formula, space group, system, method, net spin moment [Bohr magnetons per atom]
Mg4NiO5 (100), "C2/m, #12", 8.6-Å-thick slab, HISS, 0.20
MnSn, "P6/mmm, #191", -, HSE06, 1.80
Heusler AlCo2Ti (110), "Fm-3m, #225", 4.1-Å-thick slab, PBEsol+SOC, 0.00
Fe3Pt2, -, "film with its surfaces parallel to the (001) planes, roughly 9 Å in thickness, corresponding to a {100} face of the cubic parent", r²SCAN, 2.00
Sr2OsRhO6, R-3, -, LAK, 0.30
Fe2P2O7, C2/m, "(010) surface, 11.9 Å film", PBEsol, 0.73
Ni3PdPt2 (11-20), "P3m1, #156", 8.0-Å-thick slab, WC, 0.56
CoLaSb2 (100), "P4/nmm, #129", 8.7-Å-thick slab, WC, 0.09